First-principles data

Si (silicon), Pt–As defect pair (Pt_Si–As_Si), total magnetization (μB): 1 for q = 0, 2 for q = -1 / DFT-r2SCAN (remark: the spin is unsure; one charge would lose its carrier to a band; such energies were too low in their lab check) / vertical photoionisation energy for electron release from charge state -1 0.07 eV / E_em for hole capture at q = -1 (vertical, if radiative) 0.70 eV
bare Al(111), ordered monolayer of the thiol C6H5F9S (R-SH → RS* + ½ H2, R = 1H,1H,2H,2H-perfluorohexyl) / rev-vdW-DF2 (remark: this kind of calculation missed its lab check) / grafting density σ with minimum energy per molecule (σ = 2.42, 2.9 or 3.63) 3.63 molecules/nm²
amorphous InGaZnO4 (cooled at 3 K/ps), O atom (bonded to 2 In and 2 Zn; 3.27 Å from the defect) at an O vacancy (charge +2; the missing O was bonded to 2 Ga and 2 Zn; nearest metals Ga at 2.1 Å, Zn at 2.2 Å, Zn at 2.3 Å, Ga at 2.4 Å and In at 3.4 Å) / DFT-r2SCAN (remark: such values missed their lab check; a learned potential made the glass; the sign means little, as η is near 1) / nuclear quadrupole coupling constant C_Q of ¹⁷O -1.88 MHz / electric-field-gradient (EFG) asymmetry η 0.97
a bilayer of PtSSe (Se-Pt-S from the bottom) on ZrS2 in AbC AbC stacking, sites lettered from the bottom, anions in capitals, strained to a common lattice / rev-vdW-DF2 (remark: not checked against measurements) / theoretical bandgap energy 0.39 eV
product complex of the gas-phase reaction Hf(CH3)2Cp2 + SiCl(OSiH3)3 → Hf(CH3)2CpCl + Si(OSiH3)3(cyclo[CHCHCHCHCH]), singlet; second reactant: a molecular model of a chloride; surface modeled: silica / ωB97X-D3(BJ) / Si–C separation for the bond created by the reaction 1.87 Å / Mayer bond order of the Si–C bond formed in the reaction 0.96
clean Ge(100)-p(2×2) surface with asymmetric dimers, surface Ge atom (bonded to H and 3 Ge; 0.4 Å below the adsorbate-free surface's top heavy atom) beside the adsorbed product of the step MeOH → OMe* + H* (MeOH dissociates at a bond to H), adsorbate coverage of 0.78 per nm² / r²SCAN on r²SCAN+rVV10 geometries (remark: the product may have lower forms) / ground-state partial charge on Ge from Bader analysis 0.28 e / Bader charge on Ge in the core-hole state, including the charge of the hole -0.01 e
TS1 of GeH(SiH₃)(OH)-SiH₃ + H2O (Ge–Si scission, H₃PO₄-assisted, aqueous, SiGe cluster model), 3 further explicit waters, etchant at 1 mol/L, direct path with no adduct; at this point: Ge-O forms, Ge-Si breaks and H transfer / B3LYP-D4/C-PCM / internuclear distance of the scissile Ge–Si bond to the leaving group 3.498 Å / imag. freq. (abs. value) 62 cm-1 / d(Ge–O) of the forming bond 1.850 Å / angle between the incoming and leaving groups at the reaction center 170 deg
conversion of H₂O₂ and GeF(OH)(SiH₃)₂ to H₂O and GeF(OH)(SiH₃)(OSiH₃) in an aqueous medium, 1 molar in pure water, molecules treated as undissociated, explicit solvent omitted / r²SCAN-D4/SMD//B3LYP-D4 (remark: checked against only a few measurements) / Δ_rG(25 °C) -446.9 kJ mol⁻¹
clean Ta(110), Cl atom (in ClSi; bonded to Si) of reacted Si2Cl6 (split into ClSi (on Ta), 5 × Cl (on Ta) and Si (on Ta)), adsorbate coverage of 0.81 per nm² / RPBE ΔSCF on r²SCAN+rVV10 geometries (remark: not checked against measurements; other products may be lower) / Cl 2p3/2 binding energy shift relative to Cl bonded to Si in gas-phase Si₂Cl₆ (work function of the adsorbate-free surface added) -2.88 eV
HCl adsorbed on Si-terminated NiSi₂(111) precovered with 15.6 Ni per nm², in-plane cell area 1.15 nm² / optB88-vdW//rev-vdW-DF2 (remark: the same calculation in rev-vdW-DF2 missed its lab check on clean surfaces) / adsorption energy E_ads (negative = bound) -0.41 eV
amorphous In-Ga-Zn-O (In:Ga:Zn = 5:1:6), O atom (bonded to 4 In; 2.81 Å from the defect) at an O vacancy with one H 3.7 Å away (charge -1; as H on metal; the missing O was bonded to 2 In and 2 Zn; the metals nearest to the vacant site are Zn at 1.8 Å, In at 2.0 Å, Zn at 2.3 Å, In at 2.7 Å and In at 3.4 Å) / DFT-r2SCAN (remark: such values missed their lab check; a learned potential made the glass; it may ionize in a larger cell; metals trap two of the electrons, and in HSE06 such forms are almost never as stable as charge +1) / nuclear quadrupole coupling constant C_Q of ¹⁷O 4.44 MHz / electric-field-gradient (EFG) asymmetry η 0.26
amorphous In-Ga oxide (In:Ga = 3:1), In atom (bonded to 5 O; to 6 O without the defect; 3.61 Å from the defect) at an O vacancy (charge +2; the missing O was bonded to 2 In and 2 Ga; nearest metals Ga at 2.2 Å, Ga at 2.3 Å, In at 2.3 Å, In at 2.4 Å and Ga at 3.6 Å) / DFT-r2SCAN (remark: such values missed their lab check, which had only other elements; a learned potential made the glass) / ¹¹⁵In quadrupolar coupling constant C_Q 297 MHz / electric-field-gradient (EFG) asymmetry η 0.22
reaction RuCp2(g) + 10 HCOOH(g) → Ru(s) + 20 CO(g) + 15 H2(g) / RPBE//rev-vdW-DF2 (remark: this method missed its lab check, putting depositions too far uphill) / Gibbs free energy of reaction at 200 °C and 1 bar partial pressure of each gas -0.01 eV
reaction CpZrCl3* + AlI₂* → CpZrCl2* + AlClI₂* on the Al-terminated ZrAl₃(110) surface (D0_23 structure) / harmonic transition-state theory on rev-vdW-DF2 (remark: this method missed its lab check on barriers) / log10 of the forward rate coefficient in s⁻¹ per surface site at 200 °C, for unit coverages of the reactants 9.7 / log10 of the forward rate coefficient in s⁻¹ per surface site at 300 °C, for unit coverages of the reactants 10.1 / log10 of the forward rate coefficient in s⁻¹ per surface site at 400 °C, for unit coverages of the reactants 10.4 / common logarithm of the rate constant of the back reaction in s⁻¹ per site, at 300 °C and unit coverages 6.4
CHCCC adsorbate on a Sc/Si-terminated ScSi(010) slab (bulk axes c < a < b) / rev-vdW-DF2 / nearest surface Si distance from adsorbate C 1.93 Å / nearest surface Sc distance from adsorbate C 2.19 Å / longest intra-adsorbate C-C bond length 1.41 Å / C-H bond length of the adsorbed species 1.09 Å
CH3OH adsorbed on Rh(211) precovered with 1.7 hfac per nm², 1.78 nm² cell, hfac: hexafluoroacetylacetonate / rev-vdW-DF2 (remark: the layer has a lower arrangement that the search missed; the search may have missed a lower arrangement of the layer) / net adsorbate charge (Bader partitioning of the electron density) 0.12 e / adsorption-induced work function change -0.31 eV / wavenumber of the stiffest harmonic adsorbate mode 3340 cm-1
AlN (aluminum nitride), Sb replacing N, charge +1, spin 1/2, about C3v symmetry, nucleus: Al with 3 N at 1.86 to 1.87 Å and 1 Sb at 2.39 Å, 2.39 Å from the atom with the most spin, mean of 3 alike / DD-PBE0 on HSE06 geometries (remark: the isotropic part lacks core polarization) / ²⁷Al isotropic hyperfine coupling constant -7.00 MHz / axial part b of the aluminum-27 hyperfine interaction (A∥ = A_iso + 2b) 1.92 MHz
SiO₂(101) (α-cristobalite, 4.9 single silanols/nm²), band of the O-H stretch of weakly hydrogen-bonded OH bonded to Si (the lower in wavenumber of 2 such; one mode per cell) at the reacting site before the step O-H* + BCl3 → O-BCl2* + HCl, in-plane cell area of 1.6 nm² / rev-vdW-DF2 (remark: such values missed their lab check in r2SCAN+rVV10) / harmonic wavenumber 3540 cm-1
alpha-alumina (R3̄c), La replacing Al, total magnetization (μB): 1 for q = +1, 0 for q = 0 / HISS / generalized coordinate change ΔQ, charge states +1/0 2.19 amu^½ Å / largest single-atom relaxation between charge states +1 and 0 0.21 Å
oxidation of In(OH)₂(H₂O)-AsH₂ (cluster representation of InAs) at its In–As bond by the aqueous H₂O₂/H₃O⁺ system, nonconcerted oxidation, 3 additional explicit H₂O, 1 M preformed etchant complex / ωB97M-V/SMD//B3LYP-D4 (remark: this method missed its lab check; the vibrations don't confirm a saddle; includes the metal's uptake of water; the metal may hold too few waters) / ΔG(TS3, In–As cleavage) vs. separated reactants at 25 °C -310.0 kJ mol⁻¹
Be-substituted ZnO in the layered hexagonal phase, kept flat, with Be at 25% cation-site occupancy, ε_xx = ε_yy = -1% referred to the wurtzite phase's (0001) plane, one SQS realization, Zn₃₆Be₁₂O₄₈ / r²SCAN+rVV10 / effective coordination number (ECN) of Zn 3.4 / mean Zn bond length 1.893 Å / effective coordination number (ECN) of Be 3.0 / mean Be bond length 1.545 Å / effective coordination number (ECN) of O 2.6 / mean O bond length 1.724 Å
gaseous MoH2Cl2, name: dichlorodihydridomolybdenum / G0W0@ωB97X-D3(BJ)//ωB97X-D3(BJ) (remark: not checked against measurements) / binding energy of occupied level 7 counted down from the HOMO, degenerate levels counted once 12.6 eV / binding energy of occupied level 8 counted down from the HOMO, degenerate levels counted once 12.6 eV / binding energy of occupied level 9 counted down from the HOMO, degenerate levels counted once 12.8 eV / binding energy of occupied level 10 counted down from the HOMO, degenerate levels counted once 13.0 eV / binding energy of occupied level 11 counted down from the HOMO, degenerate levels counted once 13.2 eV / binding energy of occupied level 12 counted down from the HOMO, degenerate levels counted once 13.4 eV
BN (F-43m), Si on B's site, charge 0, spin 1/2, about C3v symmetry, nucleus: B with 4 N at 1.55 to 1.57 Å, 2.58 Å from the atom with the most spin, mean of 3 alike / PBEsol on HSE06 geometries (remark: this charge is never the stable one; the cell is far too small for this state) / isotropic component of the boron-11 hyperfine interaction -0.19 MHz / b(¹¹B) (A∥ = a + 2b) 0.63 MHz / ¹¹B quadrupolar coupling constant C_Q 0.49 MHz / local spin population from Voronoi analysis 0.013 electrons
extra Sn atom in porous organosilicate glass (SiCOH) with two methyl groups to three Si, q = 0, cell-to-cell mean / r²SCAN+rVV10 on r²SCAN geometries (remark: not checked against measurements; the glass is a bond-switching model) / migration energy barrier to a distance of 10 Å, referenced to the lowest site 2.11 eV
interstitial Ti in amorphous Si₃N₄, cell average, taking the minimum-energy configuration from each cell / r²SCAN+rVV10 on r²SCAN geometries (remark: not checked against measurements; a learned potential made the glass; the guest binds to a flaw of the glass in some cells; inside a band) / (+4/+3) CTL above the VBM -0.38 eV
the gas-phase protolysis Pt(CH3)3Cp + HBr → Pt(CH3)2CpBr + CH4 / PBE0-D3(BJ)//ωB97X-D3(BJ) (remark: the same calculation in ωB97M-V missed its lab check on activation energies) / 298 K enthalpy of the transition structure for elementary step 1 of 2 on the singlet PES relative to infinitely separated reactants 84.3 kJ mol⁻¹
W(CH₃)₄(NH₂)₂···NH₃ precursor complex on the gas-phase protolysis pathway to W(CH₃)₃(NH₂)₃ + CH₄, spin singlet / PBE0-D3(BJ)//ωB97X-D3(BJ) (remark: not checked against measurements) / ΔH_298 with respect to the isolated reactants -34.3 kJ mol⁻¹
the aqueous cleavage of the In-O bond of InF2(H2O)-OIn(OH)2(H2O) (a cluster model of In2O3) by H3PO4, 3 further explicit waters, etchant at 1 mol/L, a path on which the metal first binds the new group / ωB97M-V/C-PCM//B3LYP-D4 (remark: this method missed its lab check; includes the metal's uptake of water; the metal may hold too few waters; forms with a further bridge, which can be much lower, were left out) / relative Gibbs energy of the pre-reactive complex (25 °C, separated reactants as zero) -124.2 kJ mol⁻¹ / first transition-state free energy referenced to the reactants at infinite separation (indium–oxygen bond formation, 25 °C) -104.4 kJ mol⁻¹ / Gibbs free energy of the intermediate (bond intact, new non-water ligand on the metal) relative to the separated reactants at 25 °C -143.8 kJ mol⁻¹ / free-energy change from the separated reactants to the second transition state (In–O bond scission accompanied by hydrogen transfer) at 25 °C -104.2 kJ mol⁻¹ / ΔG(separated reactants → product complex) at 25 °C -105.2 kJ mol⁻¹
t-Hf₀.₅Zr₀.₅O₂ (101) slab in vacuum (P42/nmc, 6 cation layers), indexed on a 3.6 × 3.6 × 5.2 Å cell, Hf and Zr in alternate planes, with 2 H2O taken up on each face, doped with 1 Si for Hf per 45 Å² cell, dopants in the middle layers / LDA on r²SCAN+rVV10 geometries (remark: not checked against measurements; sensitive to the arrangement of H; its sign can depend on which middle layer the dopants took) / change in vacuum level difference upon doping (initially higher-E_vac face minus initially lower-E_vac face) -0.07 eV
GaF₃(011̄2) surface at a six-coordinate site, reaction Ga(HCOO)3* → Ga vacancy + Ga(HCOO)3(g) at a top Ga atom (originally bonded to 6 F), surface area of 2.01 nm² per cell / ωB97M-V//r²SCAN+rVV10 (remark: not checked against measurements; a state may be metastable) / etch product desorption energy 5.35 eV
clean Mo(110), one impact of a neutral 75 eV Ar atom, perpendicular incidence, nominal impact point 0.1 Å from the midpoint of the top layer's widest interatomic gap, incidence axis 1.56 and 1.72 Å from Mo atoms in that layer, T_s = 0 K, depth zero at the host's topmost atom and increasing into the bulk / r²SCAN molecular dynamics (remark: one trajectory, not a mean) / substrate kinetic energy E_k at 0.7 fs 0.00 eV / substrate kinetic energy E_k at 4.1 fs 0.00 eV / substrate kinetic energy E_k at 7.5 fs 0.00 eV / substrate kinetic energy E_k at 10.9 fs 0.00 eV / substrate kinetic energy E_k at 14.4 fs 0.03 eV / substrate kinetic energy E_k at 18.1 fs 0.44 eV
β-gallium oxide, Ti–Li defect pair (Ti_Ga–Li_Ga), global-minimum configuration found for each charge state / DFT-r2SCAN (remark: not checked against measurements) / lowest principal elastic dipole moment at charge -1 and E_F = E_v (positive sign: defect expands the lattice) 3.7 eV / middle of the three eigenvalues of the elastic dipole P, charge state q = -1, Fermi level pinned at the VBM, P > 0 for expansion 4.4 eV / largest principal elastic dipole component, q = -1, Fermi level referenced to and set at the VBM (positive sign for lattice dilation) 4.6 eV